Computed values

binary-encounter-Bethe (BEB) theory on Hartree-Fock orbitals with an ωB97M-V threshold gives gaseous PMe2(tBu) (name: (tert-butyl)dimethylphosphine) (remark: not checked against measurements) an electron energy at the peak of the ionization cross section of 72 eV. binary-encounter-Bethe (BEB) theory on G0W0 levels//ωB97X-D3(BJ) gives gaseous CF3OH (name: trifluoromethanol) (remark: not checked against measurements) an electron energy at the peak of the ionization cross section of 116 eV.